r2SCAN run on orthorhombic Sc2Ag3Ga2 in Cmmm, orthorhombic finished: ⟨V_Bader⟩(Sc) = 12.0 Å³, ⟨V_Bader⟩(Ag) = 21.1 Å³, ⟨V_Bader⟩(Ga) = 20.1 Å³